First-principles data

According to PBEsol, Pd3Cu3Ga2 (Pmmm, no. 47) has a density of states within about 0.4 eV of the Fermi level of 0.296 states/eV per atom.
According to r2SCAN, the (100) surface of BaNbRhAs2 (I-4m2) (12.2 Å film) has a surface energy of 1.20 J/m2.
According to PBEsol, the neutral Sc vacancy (VSc) in Sc2HfIn3 (P4/mmm, no. 123) (24-atom cell) has a density of states within about 0.4 eV of the Fermi level of 0.758 states/eV per atom.
According to LDA, a Cu-on-Ni substitution (CuNi) in Zr3Ni (Cmcm, no. 63) (1 in 6) has a density of states within about 0.4 eV of the Fermi level of 1.117 states/eV per atom.
According to mBEEF, BaHfAs2O8 (C2/m, no. 12) (remark: doubtful) has a hole mass (harmonic mean over directions) of 4.074 m_e.
At the SevenNet-l3i5 (machine-learned potential) level, Y4Ni3PdAs4 (Pmm2, no. 25) shows a formation energy of -1.10 eV/atom.
At the HSE06 level, a neutral Zn vacancy (site 2 of 2) in Hg2Zn2SeTe3 (P3m1) (32-atom cell, from the pure elements) (remark: doubtful: it includes the strain energy of another functional's geometry) shows a formation energy of 3.02 eV.
At the r2SCAN+D4 level, Cd2HgZn2Se5 (R3m, no. 160) (remark: doubtful: it includes the strain energy of another functional's geometry) shows a formation energy of -0.65 eV/atom.
At the r2SCAN level, the neutral B vacancy (VB) (next to 3 As and 1 Sb) in B6P2AsSb3 (P3m1, no. 156) (48-atom cell, from the pure elements) shows a formation energy of 1.69 eV.
According to r2SCAN, CuSbSe (Pnma, no. 62) has a lattice constant a of 12.35 Å, a lattice constant b of 4.122 Å and a lattice constant c of 5.849 Å.
At the SCAN level, a sheet of TaS2H (R3m) (1 layer) shows an ionization energy of 6.90 eV.
According to HSE06, an Au-on-Pd substitution (AuPd) (next to 4 La and 8 Pd) in LaPd6Bi (P4/mmm, no. 123) (1 in 24) has a density of states within about 0.4 eV of the Fermi level of 0.289 states/eV per atom.
At the r2SCAN level, Rb2LiHgF6 (Fm-3m) shows a formation energy of -2.38 eV/atom.
According to r2SCAN, Mo3W3Si2 (R32, no. 155) has a formation energy of -0.20 eV/atom.
According to HSE06, the (100) surface plane of Ca6GaAl (I4/mmm, no. 139) (5.2 Å film) has a calculated band gap of 0.00 eV.
At the PBEsol level, the (110) surface plane of Zr6C5 (C2/m, no. 12) (4.7 Å film) shows a calculated band gap of 0.00 eV.